DFT results

4H-SiC(11-20) + 0.9 HF/nm² (adsorbed on the bare surface), 1.07 nm² surface cell; r2SCAN+rVV10 (remark: from a provisional projection); bond-averaged H-C ICOHP for added H atoms with C coordination number 1 -7.95 eV; average H–C ICOBI of added H atoms coordinated to 1 C 0.90